{"formula": "tetragonal BCuHgSe4Zn", "sg": "I-4, #82", "case": "uniaxially strained by +1% along [100], zero transverse strain", "xc": "r²SCAN", "electron band mass [mₑ]": 0.08}
{"formula": "trigonal NbTaTi", "sg": "P3m1, #156", "xc": "MS1", "heat of formation [eV atom⁻¹]": 0.02}
{"formula": "hexagonal Mg6SrZn4", "sg": "P-6m2, #187", "xc": "PBEsol", "theoretical bandgap energy [eV]": 0.00}
{"formula": "monoclinic MnOTe2Y", "sg": "C2/m, #12", "xc": "PET-OMat-S (machine-learned potential)", "cell volume per atom [Å³/atom]": 22.4}
{"formula": "NaBaHgBi", "sg": "F-43m", "case": "+0.5% biaxial strain in the (111) plane", "xc": "PET-OMAD-S (machine-learned potential)", "cell volume per atom [Å³/atom]": 32.4}
{"formula": "cubic PbTi3", "sg": "Pm-3m, #221", "xc": "PBEsol", "remark": "doubtful: two programs disagree under PBEsol", "R(589 nm) [%]": 62.70, "refractive index at 589 nm": 2.896, "absorption index k at 589 nm": 3.984, "refractive index at 193 nm": 1.390}
{"formula": "cubic FeZn6", "sg": "Fm-3m, #225", "xc": "MACE-MPA-0 (machine-learned potential)", "cell volume per atom [Å³/atom]": 14.9}
{"formula": "HgSb2SeSCl2", "sg": "Cm", "case": "+2% biaxial strain in the (100) plane, other dimensions held", "xc": "r²SCAN", "theoretical smallest direct gap [eV]": 1.441}
{"formula": "GeS2", "sg": "I-42d", "case": "+1% biaxial strain in the (100) plane", "xc": "MACE-MPA-0 (machine-learned potential)", "energy difference ΔE with respect to the unstrained lattice [meV atom⁻¹]": 0.901, "average of the two in-plane principal stresses (tension taken as positive) [GPa]": 0.564}
{"formula": "hexagonal C2GaGeHf4", "sg": "P-6m2, #187", "xc": "rSCAN", "DOS within ~0.2 eV of EF [states/eV per atom]": 0.325}
{"formula": "tetragonal Ba2Cu2F2PSb", "sg": "P4mm, #99", "xc": "SevenNet-l3i5 (machine-learned potential)", "second-order elastic constant C44 [GPa]": 24.30, "Poisson's ratio (Hill)": 0.345, "longitudinal wave speed cL in a polycrystal [km s⁻¹]": 3.871, "polycrystalline transverse sound velocity [km s⁻¹]": 1.883, "θD^el [K]": 225.4}
{"formula": "rhombohedral BaCa2CdSnZn2", "sg": "R3m, #160", "xc": "PET-OMAD-S (machine-learned potential)", "lowest zone-centre optic mode frequency (negative when imaginary) [cm⁻¹]": 38.74}
{"formula": "Na2H4BO4Cl", "sg": "P4/nmm", "xc": "GW (G0W0@r2SCAN)", "theoretical bandgap energy [eV]": 8.01}
{"formula": "orthorhombic MgPbSnTe3", "sg": "Imm2, #44", "case": "+1% biaxial strain parallel to (100)", "xc": "SCAN0", "theoretical bandgap energy [eV]": 1.05}
{"formula": "Mg8TiSi3S16", "sg": "Pm", "xc": "r²SCAN", "avg. 1NN shell distance (S site) [Å]": 2.350}
{"formula": "SnGe2SiS8", "sg": "P-4", "xc": "r²SCAN", "heat of formation [eV atom⁻¹]": -0.50}
{"formula": "cubic CuNb", "sg": "Pm-3m, #221", "xc": "LDA", "DOS within ~0.2 eV of EF [states/eV per atom]": 0.665, "average Fermi velocity [10⁵ m/s]": 4.204}
{"formula": "monoclinic MoO8SrV2", "sg": "C2/m, #12", "xc": "MACE-MPA-0 (machine-learned potential)", "bulk modulus B [GPa]": 71}
{"formula": "AlSiTe3", "sg": "C2/m", "xc": "GW (G0W0@r2SCAN)", "theoretical bandgap energy [eV]": 1.90}
{"formula": "MnAg9Au2", "sg": "P4/mmm", "xc": "PET-OMat-S (machine-learned potential)", "bulk modulus B [GPa]": 93}
{"formula": "Y3AlO6", "sg": "R3", "case": "at 6 GPa", "xc": "r²SCAN", "cell volume per atom [Å³/atom]": 12.1}
{"formula": "monoclinic C12H8AgN5O3", "sg": "C2, #5", "xc": "LDA", "remark": "doubtful: it includes the strain energy of another functional's geometry", "heat of formation [eV atom⁻¹]": -0.05}
{"formula": "rhombohedral BaC2MgN4", "sg": "R-3m, #166", "xc": "PET-OMat-S (machine-learned potential)", "cell volume per atom [Å³/atom]": 15.9}
{"formula": "orthorhombic Co5Fe", "sg": "Cmmm, #65", "case": "lattice fixed to that of Cu5Fe", "xc": "HSE06", "remark": "doubtful: the cell isn't fully relaxed", "theoretical bandgap energy [eV]": 0.00}
{"formula": "orthorhombic LaNi4Si4Y", "sg": "Cmmm, #65", "xc": "HSE06", "DOS within ~0.2 eV of EF [states/eV per atom]": 0.449}
{"formula": "monoclinic C4H4N8O2", "sg": "P21/c, #14", "xc": "HSE06+D3", "shortest N–X distance (X in the first shell) [Å]": 1.020, "maximum distance from N to its first-shell neighbors [Å]": 1.407}
{"formula": "tetragonal CuPdV2", "sg": "P4/mmm, #123", "xc": "SCAN", "cell volume per atom [Å³/atom]": 12.9}
{"formula": "Ta2MoOs", "sg": "Fm-3m", "xc": "r²SCAN", "second-order elastic constant C44 [GPa]": 119.7, "Poisson's ratio (Hill)": 0.281, "longitudinal wave speed cL in a polycrystal [km s⁻¹]": 5.338, "polycrystalline transverse sound velocity [km s⁻¹]": 2.945, "θD^el [K]": 385.7}
{"formula": "Ca3Sn2O7", "sg": "I4/mmm", "xc": "HSE06", "theoretical bandgap energy [eV]": 4.11}
{"formula": "L10 iron platinum", "sg": "P4/mmm, #123", "case": "shear strain of +1.5% between the [110] and [001] directions", "xc": "MEAM (force field)", "energy difference ΔE with respect to the unstrained lattice [meV atom⁻¹]": 0.998, "shear stress [GPa]": 1.599}
{"formula": "Zr4TiC4", "sg": "I4/m", "xc": "r²SCAN", "theoretical density [g/cm^3]": 6.076, "average nearest-neighbour interatomic distance [Å]": 2.215, "lattice parameter a [Å]": 7.321, "length of lattice vector c [Å]": 4.699, "mean Ti-site bond distance (CN = 4) [Å]": 2.234}
{"formula": "monoclinic Al2NbO8Ta", "sg": "Cm, #8", "case": "-1% biaxial strain parallel to (100)", "xc": "r²SCAN", "electron band mass [mₑ]": 1.58}